First-principles data

zircon (ZrSiO₄), Ga on the Si site
functional: r2SCAN
Bader charge of the Ga atom (defect charge -1): 1.97 e

Mn substituting for Cu at the Σ5 (310)[001] symmetric tilt grain boundary in fcc Cu, one Mn atom per 0.20 nm² of boundary, pulled along its normal at 0 K with the lateral lattice held, 40-site bicrystal 3.6 Å across at its narrowest with boundaries 12 Å apart
functional: r2SCAN
remark: not checked against measurements; usually a few % past an instability
ideal tensile strength (the highest normal stress): 19.0 GPa